Ir(111), with a quarter layer of O in fcc hollows (2×2), surface Ir atom (bonded to H and 9 Ir, and to P of the adsorbate; 1.1 Å below the adsorbate-free surface's top heavy atom) beside reacted PH3 (split into HP (on Ir and O), OH (with O from the slab, with no bond to the surface) and H (on Ir)), coverage 0.98 per nm² by r²SCAN+rVV10 (remark: other products may be lower) → interatomic distance between bonded Ir and H atoms 1.72 Å, shortest Ir–Ir bond length 2.69 Å, maximum Ir–Ir bond length 2.83 Å, substrate–adsorbate bond distance d(Ir–P) 2.26 Å